Calculated properties

Task: estimate the DFT (r2SCAN) result for a near-interface Si dangling bond (three N neighbours) with an extra H, Si₃N₄ on GaN(1-100) (5.0 angstroms inside the Si₃N₄ (amorphous) from interface 2) (remark: one site in one model; a lower structure may be missing; a form with H as a separate proton is probably lower; not checked against measurements).
Answer: H binding energy, EF at the top of the GaN valence band, reference interstitial H 4.6 Å into amorphous Si₃N₄, positive when bound -4.12 eV and EB for H relative to H_i 4.6 Å into a-Si₃N₄ (EF at GaN midgap, EB > 0 bound) -1.76 eV